First-principles data

Q: What does SCAN+rVV10 give for an Ag-for-Ca substitution (Ag_Ca) in rhombohedral CaCdC2O6 (R-3, no. 148) (sublattice concentration 1/4)?
A: The calculated widest band gap in the vicinity of the Fermi level is 3.357 eV and the calculated gap between the highest occupied and lowest unoccupied levels is 0.000 eV.

Q: What does HSE06 give for monoclinic Sr3MgC8 (Cm, no. 8)?
A: The calculated band gap E_g is 3.7 eV.

Q: What does PBEsol give for monoclinic ordered Ba2.5Sr0.5S2O (C2/m, no. 12)?
A: The harmonic average of the effective mass of holes over crystal directions is 0.637 m₀.

Task: estimate the rev-vdW-DF2 result for Sn substituting for Ga in Rh3NiGa2 (P4/mmm) (1 in 8).
Answer: near-Fermi-level density of states (DOS, window half-width ≈ 0.4 eV) 0.825 states/eV per atom, spin polarisation near the Fermi level -31.90 %, net spin magnetic moment per cell 5.077 μ_B and maximum local spin moment 0.729 μ_B

Q: What does SOGGA give for a (001) surface slab of TiIn (~10 Å thick ({10-10} of the parent hexagonal lattice), outermost In replaced by Au)?
A: The near-Fermi-level density of states (DOS, window half-width ≈ 0.2 eV) is 1.133 states/eV per atom, the spin polarisation near the Fermi level is 15.25 % and the maximum local spin moment is 0.930 μ_B.

Q: What does r²SCAN give for Al substituting for Cr in MgCoCrS4 (Imma) (1 in 4)?
A: The ΔE_sub is -0.6 eV.

Task: estimate the SevenNet-l3i5 (machine-learned potential) result for monoclinic MoPdSe4 (P21/c, no. 14) (remark: doubtful: the cell and its end members may not have kept one structure).
Answer: formation energy referenced to the Pa-3 phases of PdSe2 and MoSe2 -22.46 meV atom⁻¹

Task: estimate the HSEsol result for triclinic Ru5PdGa5Pb (P1, no. 1) (two solute atoms far from each other).
Answer: near-Fermi-level density of states (DOS, window half-width ≈ 0.4 eV) 0.278 states/eV per atom

Task: estimate the PBEsol result for tetragonal KHI2(100) surface (I4/mcm, no. 140) (11.8 Å thick layer).
Answer: E_vac − E_CBM 2.3 eV

Task: estimate the r²SCAN result for an Y-for-La substitution (Y_La) in hexagonal LaIr2Al3 (P6/mmm, no. 191) (sublattice concentration 1/6).
Answer: cell parameter a 5.500 Å, c-axis lattice parameter 4.098 Å, average of the 18 shortest interatomic distances from the doping site 3.316 Å and relative variation of the volume per atom -0.938 %

Task: estimate the PBEsol result for a neutral Se vacancy (V_Se) (site 2 of 4) in a sheet of ordered In0.25Ga0.75Se (32-atom supercell).
Answer: calculated widest band gap in the vicinity of the Fermi level 1.019 eV and calculated gap between the highest occupied and lowest unoccupied levels 1.019 eV

Task: estimate the rev-vdW-DF2 result for ZrNbSn2Te8 (Pm).
Answer: near-Fermi-level density of states (DOS, window half-width ≈ 0.4 eV) 0.528 states/eV per atom

Task: estimate the PBEsol result for As substituting for Ge (9-fold site) in Sc3Pd2Ge4 (C2/m) (1 in 12).
Answer: near-Fermi-level density of states (DOS, window half-width ≈ 0.4 eV) 0.381 states/eV per atom

Task: estimate the MEAM (force field) result for D022 WNi3.
Answer: G_VRH 95.05 GPa, VRH-averaged elastic modulus E 259.3 GPa, second-order elastic constant C11 375.9 GPa, second-order elastic constant C12 319.7 GPa, second-order elastic constant C13 259.5 GPa and second-order elastic constant C33 431.5 GPa

Task: estimate the PBEsol result for trigonal Cu2FeAlO4(10-10) surface (P-3m1, no. 164) (12.2 Å thick layer) (remark: doubtful: the run may have ended in a false, metastable or unconverged electronic or spin state).
Answer: E_vac − E_F 4.6 eV

Q: What does HISS give for monoclinic ordered Hf2.5Ti0.5Rh4In (P2/m, no. 10)?
A: The calculated band gap E_g is 0.0 eV.

Task: estimate the LDA result for La substituting for Ca in Ca2RuIr3Si4 (P-4m2) (1 in 8).
Answer: near-Fermi-level density of states (DOS, window half-width ≈ 0.4 eV) 0.465 states/eV per atom

Task: estimate the PBE0+SOC result for triclinic Pb3CdSn2S6 (P-1, no. 2) (remark: doubtful: the k-points may have missed a band edge, or a crossing of bands).
Answer: calculated widest band gap in the vicinity of the Fermi level 1.092 eV and calculated gap between the highest occupied and lowest unoccupied levels 1.092 eV

Q: What does PBEsol give for rhombohedral ordered RhPSe0.25S0.75 (R3, no. 146)?
A: The threshold energy for strong absorption (10 per micrometer) is 1.806 eV, the spectral reflectance at 589 nm is 51.64 %, the RI at 589 nm is 5.527, the imaginary refractive index (589 nm) is 1.764, the RI at 193 nm is 1.453 and the imaginary refractive index (193 nm) is 2.115.

Task: estimate the DD-r2SCANH result for CaGe2O5 (P-1).
Answer: calculated widest band gap in the vicinity of the Fermi level 6.118 eV and calculated gap between the highest occupied and lowest unoccupied levels 6.118 eV

Task: estimate the HSE06 result for a neutral Li vacancy (V_Li) in tetragonal LiSrP (P4/nmm, no. 129) (24-atom supercell).
Answer: calculated widest band gap in the vicinity of the Fermi level 1.579 eV and calculated gap between the highest occupied and lowest unoccupied levels 0.000 eV

Q: What does r²SCAN give for LaY4P5 (Immm)?
A: The near-Fermi-level density of states (DOS, window half-width ≈ 0.2 eV) is 0.065 states/eV per atom.

Q: What does r²SCAN give for the neutral Ir self-interstitial (Ir_i) in orthorhombic Ti6Ir5 (Cmmm, no. 65) (33-atom cell, Ir-rich growth conditions)?
A: The E_f is -1.6 eV.

Q: What does PBE0 give for tetragonal ordered Cs0.75Rb0.25Br (I4/mmm, no. 139)?
A: The calculated widest band gap in the vicinity of the Fermi level is 6.111 eV and the calculated gap between the highest occupied and lowest unoccupied levels is 6.111 eV.